Simulation summary

| crystal | case | functional | remark | result |
|---|---|---|---|---|
| Si(100)-(2×1):H, one H per surface dimer atom | reaction Si-H* + Hf(NEtMe)4 → Si-NEtMe* + HfH(NEtMe)3 (ligand's swap with surface hydrogen), 1.18 nm² supercell | ωB97M-V//r2SCAN+rVV10 | not checked against measurements | energy of adsorption before reaction, with negative values for bound states -1.01 eV; E$_{rxn}$ (separated products vs. separated reactants) 0.31 eV; energy of the adsorbed products relative to the separated reactants, before desorption -0.77 eV; energy cost of desorbing the gaseous product from the surface 1.08 eV |
| polar orthorhombic (Pca21) HfO2 with Ta on 3.12% of the cation sites and N on 1.56% of the anion sites | stress-free, one quasi-random Hf31TaO63N cell | DFT-LDA | not checked against measurements | average ion-clamped dielectric constant ε$_∞$ 5.25 |
| gaseous Sn(NH2)3 | name: triamidotin | PBE0-D3(BJ)//ωB97X-D3(BJ) | not checked against measurements | IP_vert 7.43 eV; vertical EA 1.27 eV; adiabatic electron affinity 1.86 eV; vertical detachment energy (VDE) of the anion 2.20 eV |
| an isolated pair of neutral V and Os atoms | lowest electronic state found, head-on collision, by centre-of-mass energy | scalar-relativistic MP2 | not checked against measurements; lacks spin-orbit coupling, which matters here | r$_{min}$ at 100 eV 1.035 Å |